With dielectric-dependent range-separated hybrid r2SCAN, we obtain for Pb substituting for Sn in free-standing monolayer 1T-SnS2 a stable charge state at midgap Fermi level of 0.00 e, a most positive stable charge state of 0.00 e and a lowest thermodynamically stable charge state of -2 e.
With rev-vdW-DF2, we obtain for Ru(dmbd)(CO)3 adsorbed on Ru(0001) precovered with 3.8 NH per nm² (1.59 nm² cell, dmbd: 2,3-dimethylbutadiene) (remark: this method missed its lab check on clean surfaces; a ligand is bound by another atom than usual; an adsorbed state may be short-lived) an E_ads − E_ads(clean surface), positive if weaker of 0.64 eV.
Calculations on one impact of a neutral 5 eV Ar atom on (0001) surface of graphite (snapshot at maximum force on the projectile, 45° off normal, 0 K slab, initial line of flight 1.90 and 0.92 Å from two outermost-layer C atoms) with r2SCAN (remark: not checked against measurements; one trajectory, not a mean) yield a potential energy relative to the slab at rest and the projectile at infinity of 1.73 eV.
With harmonic transition-state theory on rev-vdW-DF2, we obtain for the elementary step SiFI* → SiF* + I* on the Si-terminated (011) surface of MnP-type RhSi (axes b < a < c) (remark: this method missed its lab check on barriers) a log10 of the forward rate constant in s⁻¹ at 200 °C of 8.9, a log10 of the forward rate constant in s⁻¹ at 300 °C of 9.6, a log10 of the forward rate constant in s⁻¹ at 400 °C of 10.1 and a log₁₀(k_−1/s⁻¹), reverse step, per site with θ = 1 for each reacting adsorbate, T = 300 °C of 9.7.